Simulation summary

## aqueous oxidation of the Si-Si bond of SiF-Si under the dimer of a nine-atom cage cut from Si(100) and capped with H (a cluster model of silicon) by H2O2, with 3 extra water molecules treated explicitly, 1 mol L⁻¹ etchant, oxidation via a multistep mechanism
PBE0-D3(BJ)/SMD//B3LYP-D4 results
remark: this method missed its lab check
ΔG‡(25 °C, largest rise from reactants or any earlier minimum): 70.3 kJ mol⁻¹
decadic logarithm of the Eyring–Polanyi rate per bond in s⁻¹ at 25 °C with etchant at 1 mol dm⁻³: 0.5

## cyclo[CCHCH(O)CHCHCH]_ad + O_ad → cyclo[CCH(O)CHCCHCH]_ad + OH_ad on the (110) surface of W
harmonic transition-state theory on RPBE//rev-vdW-DF2 results
base-10 logarithm of the per-site forward rate constant in s⁻¹ at 200 °C and unit coverages: -7.5
base-10 logarithm of the per-site forward rate constant in s⁻¹ at 300 °C and unit coverages: -3.9
base-10 logarithm of the per-site forward rate constant in s⁻¹ at 400 °C and unit coverages: -1.4
log10 of the reverse rate constant in s⁻¹ at 300 °C, per site at unit coverages: 8.9